{"compound": "Ag3Li3Ga2", "space_group": "P-6m2", "method": "PBEsol", "electronic DOS in a window of about ±0.4 eV centered on the Fermi energy [states/eV per atom]": 0.342}
{"compound": "trigonal NbWSe2Te2", "space_group": "P3m1, trigonal", "system": "neutral selenium on the tellurium site (next to 3 W), 24 atoms per supercell", "method": "rev-vdW-DF2", "electronic DOS in a window of about ±0.4 eV centered on the Fermi energy [states/eV per atom]": 0.458}
{"compound": "tetragonal HfAgGe", "space_group": "I4/mmm, tetragonal", "system": "neutral interstitial hafnium, 30 atoms per supercell", "method": "PBE+rVV10L", "electronic DOS in a window of about ±0.4 eV centered on the Fermi energy [states/eV per atom]": 0.358}
{"compound": "trigonal ZrSnTe4", "space_group": "P-3m1, trigonal", "system": "bismuth-for-tellurium substitution (next to 3 Zr), 25% Bi doping", "method": "rev-vdW-DF2", "electronic DOS in a window of about ±0.4 eV centered on the Fermi energy [states/eV per atom]": 0.641}
{"compound": "trigonal TaWSe2Te2", "space_group": "P3m1, trigonal", "system": "phosphorus-for-tellurium substitution (next to 3 Ta), 1/8 substitution", "method": "r2SCAN+D3(BJ)", "remark": "doubtful: the average over energy may be far from the value at the Fermi level itself, and can even change the other way", "electronic DOS in a window of about ±0.4 eV centered on the Fermi energy [states/eV per atom]": 0.367}
{"compound": "hexagonal Ta2VN3", "space_group": "P-6, hexagonal", "system": "hafnium-for-tantalum substitution (6-fold site), 25% Hf doping", "method": "LDA", "electronic DOS in a window of about ±0.4 eV centered on the Fermi energy [states/eV per atom]": 0.191}
{"compound": "monoclinic PbSi4Ge5", "space_group": "Cm, monoclinic", "method": "LAK", "electronic DOS in a window of about ±0.4 eV centered on the Fermi energy [states/eV per atom]": 0.106}
{"compound": "ZrTiSi2", "space_group": "Pmn21", "system": "Ta substituting for Ti, 25% Ta", "method": "r2SCAN", "electronic DOS in a window of about ±0.4 eV centered on the Fermi energy [states/eV per atom]": 0.362}
{"compound": "tetragonal tungsten disilicide", "system": "gallium-for-silicon substitution, 25% Ga doping", "method": "LDA", "electronic DOS in a window of about ±0.4 eV centered on the Fermi energy [states/eV per atom]": 0.288}
{"compound": "tetragonal TiNbCN", "space_group": "I-4m2, tetragonal", "method": "PBEsol", "electronic DOS in a window of about ±0.4 eV centered on the Fermi energy [states/eV per atom]": 0.345, "ΔE_mix vs. P4/mmm TiNbN2 and P4/mmm TiNbC2 [meV/atom]": -31.02}
{"compound": "tetragonal ordered In0.5Ga0.5Bi", "space_group": "P-4m2, tetragonal", "method": "WC", "electronic DOS in a window of about ±0.4 eV centered on the Fermi energy [states/eV per atom]": 0.345}
{"compound": "cubic Zr8CN7", "space_group": "Fm-3m, cubic", "method": "PBE", "electronic DOS in a window of about ±0.4 eV centered on the Fermi energy [states/eV per atom]": 0.319, "ΔE_mix vs. Fm-3m ZrN and Fm-3m ZrC [meV/atom]": -14.74}
{"compound": "monoclinic Ti6CN5", "space_group": "C2/m, monoclinic", "system": "oxygen-for-nitrogen substitution (site 3 of 3), 20% O doping", "method": "PBEsol", "electronic DOS in a window of about ±0.4 eV centered on the Fermi energy [states/eV per atom]": 0.396}
{"compound": "rhombohedral Zr3CN", "space_group": "R3c, rhombohedral", "system": "neutral carbon on the nitrogen site, 30 atoms per supercell", "method": "r2SCAN", "electronic DOS in a window of about ±0.4 eV centered on the Fermi energy [states/eV per atom]": 0.591}
{"compound": "trigonal In3P2As", "space_group": "P-3m1, trigonal", "method": "PBEsol", "electronic DOS in a window of about ±0.4 eV centered on the Fermi energy [states/eV per atom]": 0.438}
{"compound": "Ba2Ca2TiRuO8", "space_group": "Amm2", "method": "PBE", "electronic DOS in a window of about ±0.4 eV centered on the Fermi energy [states/eV per atom]": 0.235, "near-E_F spin polarization [%]": -81.37, "maximum atom-resolved spin moment [μ_B]": 1.009}
{"compound": "NbO", "space_group": "Pm-3m", "system": "neutral H interstitial, 24-atom cell", "method": "PBE", "electronic DOS in a window of about ±0.4 eV centered on the Fermi energy [states/eV per atom]": 0.365}
{"compound": "trigonal AuCuSn2", "space_group": "P3m1, trigonal", "system": "neutral copper on the tin site (site 4 of 6), 36 atoms per supercell", "method": "PBEsol", "electronic DOS in a window of about ±0.4 eV centered on the Fermi energy [states/eV per atom]": 0.351}
{"compound": "hexagonal LaIr3Ge2", "space_group": "P6/mmm, hexagonal", "system": "zirconium-for-lanthanum substitution, 1/6 substitution", "method": "PBEsol", "remark": "doubtful: the average over energy may be far from the value at the Fermi level itself, and can even change the other way", "electronic DOS in a window of about ±0.4 eV centered on the Fermi energy [states/eV per atom]": 0.351}
{"compound": "hexagonal Ti3C2Si", "space_group": "P6_3/mmc, hexagonal", "system": "phosphorus-for-carbon substitution, 1/16 substitution", "method": "r2SCAN", "electronic DOS in a window of about ±0.4 eV centered on the Fermi energy [states/eV per atom]": 0.320}
{"compound": "tetragonal calcium diazenide", "space_group": "I4/mmm, tetragonal", "method": "LDA", "electronic DOS in a window of about ±0.4 eV centered on the Fermi energy [states/eV per atom]": 0.462}
{"compound": "orthorhombic W2MoSi6", "space_group": "Immm, orthorhombic", "system": "arsenic-for-silicon substitution (next to 1 Mo, 5 Si and 4 W), 1/18 substitution", "method": "PBE", "electronic DOS in a window of about ±0.4 eV centered on the Fermi energy [states/eV per atom]": 0.171}
{"compound": "Fe3Ni2", "space_group": "P4/mmm", "method": "PBE", "electronic DOS in a window of about ±0.4 eV centered on the Fermi energy [states/eV per atom]": 0.815, "near-E_F spin polarization [%]": -35.40, "maximum atom-resolved spin moment [μ_B]": 2.634, "experimental value": "Fe0.6Ni0.4 (alloy, Fm-3m): ordered moment = 2.44 μB (polycrystal, for Fe, 298 K, disordered, neutron scattering)"}
{"compound": "RuPt4", "space_group": "I4/mmm", "method": "PBE", "electronic DOS in a window of about ±0.4 eV centered on the Fermi energy [states/eV per atom]": 1.288}